PBEsol+SOC run on hafnium selenide Hf2Se in P63/mmc finished: electron-phonon coupling parameter λep = 0.24, partial λ of the lowest three phonon branches relative to λ_tot = 42 %, superconducting transition temperature = 0.00 K, superconducting Tc from anisotropic theory = 0.00 K, electronic heat capacity coefficient renormalised by electron-phonon coupling = 3.3 mJ/(K² mol of formula units), total DOS at the Fermi level (both spins) = 0.38 per eV per atom
PBEsol+SOC run on CaMg2Au intermetallic in Cmcm finished: electron-phonon coupling parameter λep = 0.23, partial λ of the lowest three phonon branches relative to λ_tot = 25 %, superconducting transition temperature = 0.00 K, superconducting Tc from anisotropic theory = 0.00 K, electronic heat capacity coefficient renormalised by electron-phonon coupling = 5.6 mJ/(K² mol of formula units), total DOS at the Fermi level (both spins) = 0.48 per eV per atom
PBEsol+SOC run on HfRuIrIn intermetallic in F-43m finished: electron-phonon coupling parameter λep = 0.04, partial λ of the lowest three phonon branches relative to λ_tot = 38 %, superconducting transition temperature = 0.00 K, superconducting Tc from anisotropic theory = 0.00 K, electronic heat capacity coefficient renormalised by electron-phonon coupling = 1.1 mJ/(K² mol of formula units), total DOS at the Fermi level (both spins) = 0.11 per eV per atom
r2SCAN meta-GGA run on thorium rhodium silicide ThRhSi3 in I4mm finished: electron-phonon coupling parameter λep = 0.44, partial λ of the lowest three phonon branches relative to λ_tot = 24 %, superconducting transition temperature = 0.63 K, superconducting Tc from anisotropic theory = 0.67 K, superconducting transition temperature from the McMillan formula = 0.76 K, superconducting transition temperature from the Allen–Dynes formula = 0.78 K [experimental value: superconducting temperature = 1.76 K (tI10)]
r2SCAN meta-GGA run on TiCoGa5 intermetallic in P4/mmm finished: electron-phonon coupling parameter λep = 0.41, partial λ of the lowest three phonon branches relative to λ_tot = 17 %, superconducting transition temperature = 0.39 K, superconducting Tc from anisotropic theory = 1.2 K, superconducting transition temperature from the McMillan formula = 0.44 K, superconducting transition temperature from the Allen–Dynes formula = 0.45 K
PBEsol+SOC run on La2IrIn8 in P4/mmm finished: electron-phonon coupling parameter λep = 0.37, partial λ of the lowest three phonon branches relative to λ_tot = 16 %, superconducting transition temperature = 0.00 K, superconducting Tc from anisotropic theory = 0.00 K, electronic heat capacity coefficient renormalised by electron-phonon coupling = 15 mJ/(K² mol of formula units), total DOS at the Fermi level (both spins) = 0.42 per eV per atom
r2SCAN meta-GGA run on Ca2MgPt2 intermetallic in Immm finished: electron-phonon coupling parameter λep = 0.22, partial λ of the lowest three phonon branches relative to λ_tot = 34 %, superconducting transition temperature = 0.00 K, superconducting Tc from anisotropic theory = 0.00 K, electronic heat capacity coefficient renormalised by electron-phonon coupling = 6.1 mJ/(K² mol of formula units), total DOS at the Fermi level (both spins) = 0.42 per eV per atom
r2SCAN meta-GGA run on titanium tantalum aluminum carbide Ti3TaAl2C2 in P3m1 finished: electron-phonon coupling parameter λep = 0.19, partial λ of the lowest three phonon branches relative to λ_tot = 19 %, superconducting transition temperature = 0.00 K, superconducting Tc from anisotropic theory = 0.00 K, electronic heat capacity coefficient renormalised by electron-phonon coupling = 7.1 mJ/(K² mol of formula units), total DOS at the Fermi level (both spins) = 0.32 per eV per atom
r2SCAN meta-GGA run on CaMg2 intermetallic in P63/mmc finished: electron-phonon coupling parameter λep = 0.21, partial λ of the lowest three phonon branches relative to λ_tot = 12 %, superconducting transition temperature = 0.00 K, superconducting Tc from anisotropic theory = 0.00 K, electronic heat capacity coefficient renormalised by electron-phonon coupling = 4.6 mJ/(K² mol of formula units), total DOS at the Fermi level (both spins) = 0.54 per eV per atom
PBEsol+SOC run on NiPo in P63/mmc finished: electron-phonon coupling parameter λep = 0.43, partial λ of the lowest three phonon branches relative to λ_tot = 32 %, superconducting transition temperature = 0.34 K, superconducting Tc from anisotropic theory = 0.43 K, superconducting transition temperature from the McMillan formula = 0.39 K, superconducting transition temperature from the Allen–Dynes formula = 0.40 K
r2SCAN meta-GGA run on PtSbSe in P213 finished: electron-phonon coupling parameter λep = 0.49, partial λ of the lowest three phonon branches relative to λ_tot = 15 %, superconducting transition temperature = 0.88 K, superconducting Tc from anisotropic theory = 1.0 K, superconducting transition temperature from the McMillan formula = 1.0 K, superconducting transition temperature from the Allen–Dynes formula = 1.0 K
r2SCAN meta-GGA run on Mg14ZnIn intermetallic in P4/mmm finished: electron-phonon coupling parameter λep = 0.33, partial λ of the lowest three phonon branches relative to λ_tot = 19 %, superconducting transition temperature = 0.00 K, superconducting Tc from anisotropic theory = 0.00 K, electronic heat capacity coefficient renormalised by electron-phonon coupling = 19 mJ/(K² mol of formula units), total DOS at the Fermi level (both spins) = 0.39 per eV per atom
r2SCAN meta-GGA run on hafnium antimonide HfSb in P213 finished: electron-phonon coupling parameter λep = 0.31, partial λ of the lowest three phonon branches relative to λ_tot = 21 %, superconducting transition temperature = 0.00 K, superconducting Tc from anisotropic theory = 0.00 K, electronic heat capacity coefficient renormalised by electron-phonon coupling = 2.4 mJ/(K² mol of formula units), total DOS at the Fermi level (both spins) = 0.40 per eV per atom
PBEsol+SOC run on NbPt2 intermetallic in Immm finished: electron-phonon coupling parameter λep = 0.40, partial λ of the lowest three phonon branches relative to λ_tot = 36 %, superconducting transition temperature = 0.28 K, superconducting Tc from anisotropic theory = 0.36 K, superconducting transition temperature from the McMillan formula = 0.31 K, superconducting transition temperature from the Allen–Dynes formula = 0.32 K
r2SCAN meta-GGA run on LaAgGa2Al4 intermetallic in P4/mmm finished: electron-phonon coupling parameter λep = 0.38, partial λ of the lowest three phonon branches relative to λ_tot = 27 %, superconducting transition temperature = 0.16 K, superconducting Tc from anisotropic theory = 0.18 K, superconducting transition temperature from the McMillan formula = 0.19 K, superconducting transition temperature from the Allen–Dynes formula = 0.19 K
r2SCAN meta-GGA run on YSn2 in Cmcm finished: electron-phonon coupling parameter λep = 0.43, partial λ of the lowest three phonon branches relative to λ_tot = 24 %, superconducting transition temperature = 0.34 K, superconducting Tc from anisotropic theory = 0.37 K, superconducting transition temperature from the McMillan formula = 0.39 K, superconducting transition temperature from the Allen–Dynes formula = 0.40 K
r2SCAN meta-GGA run on Sr2Cu6P5 in I4/mmm finished: electron-phonon coupling parameter λep = 0.39, partial λ of the lowest three phonon branches relative to λ_tot = 35 %, superconducting transition temperature = 0.14 K, superconducting Tc from anisotropic theory = 0.59 K, superconducting transition temperature from the McMillan formula = 0.18 K, superconducting transition temperature from the Allen–Dynes formula = 0.18 K
r2SCAN meta-GGA run on MgAg2Zn intermetallic in Fm-3m finished: electron-phonon coupling parameter λep = 0.32, partial λ of the lowest three phonon branches relative to λ_tot = 44 %, superconducting transition temperature = 0.00 K, superconducting Tc from anisotropic theory = 0.00 K, electronic heat capacity coefficient renormalised by electron-phonon coupling = 3.1 mJ/(K² mol of formula units), total DOS at the Fermi level (both spins) = 0.25 per eV per atom
PBEsol+SOC run on MgIr2 in P63/mmc finished: electron-phonon coupling parameter λep = 0.53, partial λ of the lowest three phonon branches relative to λ_tot = 16 %, superconducting transition temperature = 1.3 K, superconducting Tc from anisotropic theory = 1.4 K, superconducting transition temperature from the McMillan formula = 1.5 K, superconducting transition temperature from the Allen–Dynes formula = 1.5 K
r2SCAN meta-GGA run on Nb2SnC MAX phase in P63/mmc finished: electron-phonon coupling parameter λep = 0.47, partial λ of the lowest three phonon branches relative to λ_tot = 14 %, superconducting transition temperature = 1.1 K, superconducting Tc from anisotropic theory = 1.4 K, superconducting transition temperature from the McMillan formula = 1.3 K, superconducting transition temperature from the Allen–Dynes formula = 1.4 K [experimental value: superconducting temperature = 7.8 K]
r2SCAN meta-GGA run on Y2PdPt3Al2 intermetallic in P3m1 finished: electron-phonon coupling parameter λep = 0.35, partial λ of the lowest three phonon branches relative to λ_tot = 26 %, superconducting transition temperature = 0.00 K, superconducting Tc from anisotropic theory = 0.00 K, electronic heat capacity coefficient renormalised by electron-phonon coupling = 12 mJ/(K² mol of formula units), total DOS at the Fermi level (both spins) = 0.49 per eV per atom
r2SCAN meta-GGA run on scandium platinum aluminum germanide Sc3PtAl3Ge2 in P-62m finished: electron-phonon coupling parameter λep = 0.61, partial λ of the lowest three phonon branches relative to λ_tot = 27 %, superconducting transition temperature = 3.3 K, superconducting Tc from anisotropic theory = 4.3 K, superconducting transition temperature from the McMillan formula = 3.7 K, superconducting transition temperature from the Allen–Dynes formula = 3.8 K
r2SCAN meta-GGA run on ω-Zr in P6/mmm finished: electron-phonon coupling parameter λep = 0.56, partial λ of the lowest three phonon branches relative to λ_tot = 40 %, superconducting transition temperature = 1.9 K, superconducting Tc from anisotropic theory = 2.1 K, superconducting transition temperature from the McMillan formula = 2.1 K, superconducting transition temperature from the Allen–Dynes formula = 2.1 K [experimental value: superconducting temperature = 0.65 K (ω, retained after high-pressure transformation); Zr (hcp, P63/mmc): electron–phonon coupling constant = 0.41 (by McMillan's formula, Coulomb pseudopotential taken as 0.13)]
r2SCAN meta-GGA run on molybdenum nitride Mo2N in Pmmn finished: electron-phonon coupling parameter λep = 0.44, partial λ of the lowest three phonon branches relative to λ_tot = 27 %, superconducting transition temperature = 0.92 K, superconducting Tc from anisotropic theory = 0.87 K, superconducting transition temperature from the McMillan formula = 1.1 K, superconducting transition temperature from the Allen–Dynes formula = 1.1 K [experimental value: Mo2N (γ-Mo2N cubic, Fm-3m): superconducting temperature = 5 K (approximate)]
r2SCAN meta-GGA run on Sc4SeS3 in P63/mmc finished: electron-phonon coupling parameter λep = 0.37, partial λ of the lowest three phonon branches relative to λ_tot = 15 %, superconducting transition temperature = 0.19 K, superconducting Tc from anisotropic theory = 0.22 K, superconducting transition temperature from the McMillan formula = 0.21 K, superconducting transition temperature from the Allen–Dynes formula = 0.22 K
r2SCAN meta-GGA run on Cu3Ag intermetallic in Pmma finished: electron-phonon coupling parameter λep = 0.15, partial λ of the lowest three phonon branches relative to λ_tot = 22 %, superconducting transition temperature = 0.00 K, superconducting Tc from anisotropic theory = 0.00 K, electronic heat capacity coefficient renormalised by electron-phonon coupling = 3.0 mJ/(K² mol of formula units), total DOS at the Fermi level (both spins) = 0.28 per eV per atom
r2SCAN meta-GGA run on LaPd2Al2 in P4/nmm finished: electron-phonon coupling parameter λep = 1.05, partial λ of the lowest three phonon branches relative to λ_tot = 45 %, superconducting transition temperature = 5.3 K, superconducting Tc from anisotropic theory = 5.3 K, superconducting transition temperature from the McMillan formula = 5.3 K, superconducting transition temperature from the Allen–Dynes formula = 5.7 K
r2SCAN meta-GGA run on La3Ni4Ga2 intermetallic in C2/m finished: electron-phonon coupling parameter λep = 0.71, partial λ of the lowest three phonon branches relative to λ_tot = 26 %, superconducting transition temperature = 3.0 K, superconducting Tc from anisotropic theory = 3.3 K, superconducting transition temperature from the McMillan formula = 3.3 K, superconducting transition temperature from the Allen–Dynes formula = 3.4 K
r2SCAN meta-GGA run on Pt2CuIn intermetallic in P4/mmm finished: electron-phonon coupling parameter λep = 0.16, partial λ of the lowest three phonon branches relative to λ_tot = 48 %, superconducting transition temperature = 0.00 K, superconducting Tc from anisotropic theory = 0.00 K, electronic heat capacity coefficient renormalised by electron-phonon coupling = 2.8 mJ/(K² mol of formula units), total DOS at the Fermi level (both spins) = 0.25 per eV per atom
r2SCAN meta-GGA run on ZrGe in Pnma finished: electron-phonon coupling parameter λep = 0.13, partial λ of the lowest three phonon branches relative to λ_tot = 15 %, superconducting transition temperature = 0.00 K, superconducting Tc from anisotropic theory = 0.00 K, electronic heat capacity coefficient renormalised by electron-phonon coupling = 0.88 mJ/(K² mol of formula units), total DOS at the Fermi level (both spins) = 0.17 per eV per atom
PBEsol+SOC run on BaZnIn2Sn in I4mm finished: electron-phonon coupling parameter λep = 0.28, partial λ of the lowest three phonon branches relative to λ_tot = 33 %, superconducting transition temperature = 0.00 K, superconducting Tc from anisotropic theory = 0.00 K, electronic heat capacity coefficient renormalised by electron-phonon coupling = 3.3 mJ/(K² mol of formula units), total DOS at the Fermi level (both spins) = 0.22 per eV per atom
PBEsol+SOC run on 1T-RhTe2 in P-3m1 finished: electron-phonon coupling parameter λep = 0.61, partial λ of the lowest three phonon branches relative to λ_tot = 63 %, superconducting transition temperature = 1.8 K, superconducting Tc from anisotropic theory = 1.8 K, superconducting transition temperature from the McMillan formula = 2.0 K, superconducting transition temperature from the Allen–Dynes formula = 2.1 K [experimental value: RhTe2 (phase not stated): superconducting temperature = 1.51 K]